Simulation summary

At the DD-RSH-CAM level, a Pt-on-Si substitution in alpha-trisilicon tetranitride (P31c, No. 159) (at the 6c position, 4 × N at ⟨d⟩ = 1.74 Å) shows a nearest-neighbour Pt–N distance, charge state -1 of 1.97 angstrom, a platinum displacement from the lattice site in the -1 charge state of 0.38 angstrom, a nearest-neighbour Pt–N distance, charge state -2 of 2.00 angstrom, a platinum displacement from the lattice site in the -2 charge state of 0.47 angstrom, a nearest-neighbour Pt–N distance, charge state -3 of 2.02 angstrom and a platinum displacement from the lattice site in the -3 charge state of 0.62 angstrom.